Calculated properties

1. trigonal SnTiSi2O8 (#143), P3 order with 50% unlike pairs: HSE06 (remark: doubtful: it includes the strain energy of another functional's geometry) energy relative to the P3 ordering with 25% unlike pairs -9.980 meV atom⁻¹